According to kinetic Monte Carlo on the mean of r2SCAN and BEEF-vdW, O on W(110) exposed to 1000 L O$_2$ at 350 K has an O adatom coverage of 1 ML.

At the kinetic Monte Carlo on BEEF-vdW (VASP) level, O on Ru(0001) exposed to 10 L O$_2$ at 300 K shows an O adatom coverage of 0.68 ML.

At the kinetic Monte Carlo on PET-MAD (a learned potential) level, oxygen on a monolayer of Pt on Ru(0001), after 1 L of O2 at 350 K shows an O adatom coverage of 0.28 ML.

At the kinetic Monte Carlo on r2SCAN (VASP) level, O adsorbed on monolayer Pt on Ir(111) after exposure to 1000 L of O$_2$ at 400 K shows an O adatom coverage of 0.00 ML.

At the kinetic Monte Carlo on BEEF-vdW (Quantum ESPRESSO) level, oxygen on Al(111), after 10 L of O2 at 450 K shows an O adatom coverage of 0.84 ML.

According to kinetic Monte Carlo on the mean of r2SCAN and BEEF-vdW, O adsorbed on monolayer Pd on Au(111) after exposure to 1000 L of O$_2$ at 480 K has an O adatom coverage of 0.26 ML.

According to kinetic Monte Carlo on PET-MAD (a learned potential), oxygen on Rh(111), after 1000 L of O2 at 250 K has an O adatom coverage of 0.73 ML.

At the kinetic Monte Carlo on BEEF-vdW (VASP) level, O on Zr(0001) exposed to 30 L O$_2$ at 400 K shows an O adatom coverage of 0.97 ML.